Computed values

DFT (PBE) predicts that CoRuGeSi (space group P21) has a largest spin moment on one atom of 0.812 μB.